{"formula": "HfNbTaTiC4", "sg": "P-1", "xc": "DFT (PBEsol)", "heat of formation [eV atom⁻¹]": -0.8}
{"formula": "(11-20) rhombohedral NiAgCu4Al2 surface", "sg": "R3m", "case": "10.3 Å film", "xc": "SG4", "computed electronic band gap [eV]": 0.0}
{"formula": "CeSbTe", "sg": "P4/nmm", "xc": "DFT (LDA)", "magnetization M [Bohr magnetons per atom]": 0.2}
{"formula": "RuAl8", "case": "(100) film, about 13 Å thick ({110} on the underlying cubic axes), with Ga for the outermost Al", "xc": "HISS", "work function Φ [eV]": 4.2}
{"formula": "L12 Pt3In", "sg": "Pm-3m", "case": "germanium-for-indium substitution, 1 in 8", "xc": "r2SCAN+SOC", "electronic DOS in a window of about ±0.4 eV centered on the Fermi energy [states/eV per atom]": 0.618}
{"formula": "(110) tetragonal PdNi2Zn3 surface", "sg": "P4/mmm", "case": "7.8 Å film", "xc": "DFT (r2SCAN)", "γ_surf [J m-2]": 1.7}
{"formula": "(100) tetragonal CoAu2Zn5 surface", "sg": "I4/mmm", "case": "9.8 Å film", "xc": "DFT (PBEsol)", "work function Φ [eV]": 4.7}
{"formula": "(110) tetragonal La5CS4 surface", "sg": "I4/m", "case": "12.9 Å film", "xc": "optB88-vdW", "electronic DOS in a window of about ±0.2 eV centered on the Fermi energy [states/eV per atom]": 0.431}
{"formula": "8H-SiC", "case": "zinc-for-silicon substitution (site 4 of 4), 3.12% Zn", "xc": "PBEsol+D3", "remark": "doubtful", "net spin magnetic moment per cell [Bohr magnetons]": 0.200, "highest spin magnetic moment among all atomic sites [Bohr magnetons]": 0.044}
{"formula": "rhombohedral Ga8NAs7", "sg": "R3", "xc": "DFT (PBEsol)", "computed electronic band gap [eV]": 0.0}
{"formula": "monoclinic SrZnF5", "sg": "C2/c", "case": "lanthanum-for-strontium substitution, 1 in 4", "xc": "DFT (PBEsol)", "remark": "doubtful: the average over energy may be far from the value at the Fermi level itself, and can even change the other way", "electronic DOS in a window of about ±0.4 eV centered on the Fermi energy [states/eV per atom]": 0.617}
{"formula": "tetragonal SrCa2Zn2", "sg": "I4/mmm", "xc": "TM", "electronic DOS in a window of about ±0.2 eV centered on the Fermi energy [states/eV per atom]": 0.959}
{"formula": "trigonal RbMgCrF6", "sg": "P312", "case": "nickel-for-chromium substitution, 1 in 6", "xc": "mBEEF", "remark": "doubtful: the moment doesn't fit the electron count, so bands are partly filled on this k-mesh", "net spin magnetic moment per cell [Bohr magnetons]": 16.66, "highest spin magnetic moment among all atomic sites [Bohr magnetons]": 2.849}
{"formula": "CsPbAs", "sg": "R3m", "xc": "PET-OMAD-S+D3(BJ) (machine-learned potential)", "K0 [GPa]": 26}
{"formula": "orthorhombic KNaTaNbO6", "sg": "Pmmm", "xc": "DFT (LDA)", "remark": "doubtful: it includes the strain energy of another functional's geometry", "formation energy referenced to the P4/mmm phases of KNaNb2O6 and KNaTa2O6 [meV atom⁻¹]": 0.264}
{"formula": "(010) orthorhombic Y2IrSi surface", "sg": "Amm2", "case": "8.3 Å film", "xc": "HSE12", "work function Φ [eV]": 3.5}
{"formula": "orthorhombic NbV3Mo2Si2", "sg": "Pmm2", "xc": "PET-OMat-S (machine-learned potential)", "polycrystalline shear modulus in the Voigt-Reuss-Hill approximation [GPa]": 103.4, "E_VRH [GPa]": 263.6, "highest zone-center phonon frequency of the computed cell [cm-1]": 344.4, "formation energy referenced to the P42/mmc phases of V2MoSi and Nb2MoSi [meV atom⁻¹]": 23.57, "Poisson's ratio (Voigt–Reuss–Hill average)": 0.275, "longitudinal sound speed in the polycrystalline material [km s⁻¹]": 6.815}
{"formula": "Zn3Se2S", "sg": "I-4m2", "xc": "evGW0@r2SCAN", "computed electronic band gap [eV]": 3.0}
{"formula": "(11-20) hexagonal V4GeSiN2 surface", "sg": "P-6m2", "case": "5.9 Å film", "xc": "DFT (r2SCAN)", "γ_surf [J m-2]": 2.0}
{"formula": "orthorhombic Mn2Co3Si", "sg": "Cmmm", "xc": "DFT (r2SCAN)", "heat of formation [eV atom⁻¹]": -0.4}
{"formula": "monoclinic Ni7PdPt8", "sg": "C2/m", "case": "far pair", "xc": "DFT (PBEsol)", "electronic DOS in a window of about ±0.4 eV centered on the Fermi energy [states/eV per atom]": 1.509, "spin polarization near EF [%]": -32.15, "net spin magnetic moment per cell [Bohr magnetons]": 14.78, "highest spin magnetic moment among all atomic sites [Bohr magnetons]": 0.742, "pair binding energy (negative = bound) [eV]": 0.023}
{"formula": "MnAuAg", "sg": "I4mm", "case": "(100) surface, 8.3 Å film", "xc": "DFT (r2SCAN)", "work function Φ [eV]": 4.1}
{"formula": "(100) tetragonal AuAg2In surface", "sg": "I4/mmm", "case": "6.1 Å film", "xc": "DFT (PBEsol)", "work function Φ [eV]": 4.5}
{"formula": "SrSi2-type BaSi2", "case": "rhenium-for-silicon substitution, 1 in 16", "xc": "vdW-DF-C09", "remark": "doubtful: it includes the strain energy of another functional's geometry", "substitution energy E_sub [eV]": 2.1}
{"formula": "(110) orthorhombic AgCu9 surface", "sg": "Pmmm", "case": "6.3 Å film", "xc": "EAM (force field)", "γ_surf [J m-2]": 1.2}
{"formula": "tetragonal Mg2NiIn8", "sg": "P4/mmm", "xc": "hybrid DFT (HSE06)", "electronic DOS in a window of about ±0.4 eV centered on the Fermi energy [states/eV per atom]": 0.350}
{"formula": "(11-20) trigonal Ga2BP3 surface", "sg": "P3m1", "case": "5.4 Å film", "xc": "hybrid DFT (HSE06)", "γ_surf [J m-2]": 0.8}
{"formula": "hexagonal V4AuC2S", "sg": "P-6m2", "xc": "DFT (PBEsol)", "wavenumber of the lowest-lying optical phonon at the Brillouin zone centre (negative if imaginary) [cm-1]": 79.19}
{"formula": "(100) monoclinic Ru2Co3 surface", "sg": "C2/m", "case": "7.2 Å film", "xc": "hybrid DFT (HSE06)", "magnetization M [Bohr magnetons per atom]": 1.9}
{"formula": "rhombohedral Ti4NbCN4", "sg": "R3m", "xc": "DFT (r2SCAN)", "a [angstrom]": 3.025, "c-axis length [angstrom]": 37.33}
{"formula": "Ni6InSb", "sg": "P4/mmm", "case": "neutral Sb-on-Ni antisite (next to 8 Ni and 4 Sb), 32-atom cell", "xc": "hybrid DFT (HSE06)", "remark": "doubtful: the average over energy may be far from the value at the Fermi level itself, and can even change the other way", "electronic DOS in a window of about ±0.4 eV centered on the Fermi energy [states/eV per atom]": 0.381}
{"formula": "(010) monoclinic TiAg2Cu3Al4 surface", "sg": "Cm", "case": "6.2 Å film", "xc": "optPBE-vdW", "work function Φ [eV]": 4.4}